Calculations on TaSr₃LiO₆ in R3̄c, no. 167 with DFT-r2SCAN yield a bulk elastic modulus of 102 GPa.
With DFT-r2SCAN, we obtain for Be₁₃Ca in Fm3̄c, no. 226 a bulk elastic modulus of 100 GPa.
With DFT-r2SCAN, we obtain for CaAg2 in Imma a bulk elastic modulus of 56 GPa.
Calculations on SnZr₄C₂S in P6̄m2, no. 187 with DFT-r2SCAN yield a bulk elastic modulus of 151 GPa.